PBE+rVV10L gives the (11-20) surface of Sn3CGe2 [P3m1] (6.2 Å film) a workfunction of 4.45 eV.
PBEsol gives a TiNbP2(100) slab [Imm2, no. 44] (9.9 Å film) a workfunction of 4.63 eV.
PBEsol gives a 3R-CuRhO2(10-10) slab (4.4 Å film) a workfunction of 5.62 eV.
HSE03 gives a NbTiO4(100) slab [I-4m2, no. 119] (3.9 Å film) (remark: doubtful: this k-mesh is coarse for a metal) a workfunction of 3.86 eV.
PBE predicts that a (110) thin film of NaLiGaH2 (about 8 Å thick (on the ordered crystal's own axes), with K for the outermost Na) has a workfunction of 1.55 eV.
PBEsol gives a (10-10) thin film of Ru (about 7 Å thick, with Ni for the outermost Ru) a workfunction of 5.01 eV.
r²SCAN predicts that a W3Re(0001) slab [R-3m, no. 166] (3.6 Å film) has a workfunction of 4.45 eV.
rev-vdW-DF2 gives an ultrathin sheet of ScGe2SbSe5 [P3m1, no. 156] (2 layers) (remark: doubtful) a workfunction of 6.40 eV.
r²SCAN predicts that a (010) thin film of CoPtSi2 (about 12 Å thick (on the ordered crystal's own axes), with Ir for the outermost Pt) has a workfunction of 4.86 eV.
LDA gives a Ga2AsBi(11-20) slab [R3m, no. 160] (6.3 Å film) a workfunction of 4.81 eV.
PBEsol predicts that a fluorite-type Al2Cu(110) slab (10.2 Å film) has a workfunction of 4.58 eV.
PBEsol predicts that an Ag3Sb(100) slab [Pmmn, no. 59] (12.0 Å film) has a workfunction of 4.52 eV.